## W(110) (bare) against a-Si₃N₄ terminated by NH₂ at 4.3 per nm² and NH at 4.3 per nm², initial uptake of HfCl4 after the inhibitor dichlorodimethylsilane (100 Pa; a layer with a one-molecule gap in each cell wherever it stays), precursor at 10 Pa
transition-state theory on rev-vdW-DF2//r²SCAN+rVV10 (no better than guessing on published processes) results
remark: this method missed its lab check on sticking probabilities; first steps on ideal surfaces, not a film's selectivity; one patch of a glass that a learned potential made; the slab has a lower form; this approach missed its lab check on selectivity; uptake on Si3N4 is rough; uptake on W(110) may be too high
log10 of the uptake rate on W(110) over that on Si3N4 (250 °C): 3.0
log10 of the uptake rate on W(110) over that on Si3N4 (350 °C): 3.2